First-principles data

orthorhombic PbSe2Sn3Te2 (No. 44) / DFT (r2SCAN) / calculated bandgap energy: 0.16 eV
monoclinic GaIn6N8Sc (No. 6), neutral In_{i} defect, supercell size: 32 atoms, reference: pure elements / DFT (PBEsol) / E_f: 5.88 eV
SrIrIn2, (001) film, about 8 Å thick, with Al for the outermost In / rMS-RPBEl / DOS near EF (about ±0.2 eV): 0.482 states/eV per atom
tetragonal Co3Hf2NiSi4 (No. 115), Mo_{Hf} defect, site fraction 1/8 / DFT (PBEsol) / lattice constant a: 3.669 Å / lattice parameter c: 9.609 Å / mean distance between the dopant and its 16 nearest neighbours: 2.915 Å / ΔV_atom/V_atom: -0.849 %
triclinic AuCoF6 (No. 2), free-standing 2D crystal, 1-layer-thick film / hybrid DFT (HSE06) / calculated bandgap energy: 3.45 eV
orthorhombic GaIn3Se3Te (No. 31), neutral Se_{Ga} defect, cell size N_atoms = 32 / r²SCAN+D3(BJ) / avg. 1NN radial relaxation around the defect (+ outward, − inward): 0.257 Å / displacement d_max of the most displaced host atom: 1.046 Å
trigonal AlAsGa2P2 (No. 156), S_{P} defect (site 3 of 4), site fraction 1/12 / DFT (r2SCAN) / lattice constant a: 3.918 Å / lattice parameter c: 19.13 Å / mean distance between the dopant and its 4 nearest neighbours: 2.460 Å / ΔV_atom/V_atom: 0.389 %
monoclinic NbPdTe2 (No. 14), free-standing 2D crystal, 2 monolayers / HISS / electron work function: 4.83 eV